First-principles data

We ran PW91 on Pb_As in AsAu3S3 in R3c (1 in 4) (remark: doubtful: it includes the strain energy of another functional's geometry) and found that its substitution energy is -0.1 eV.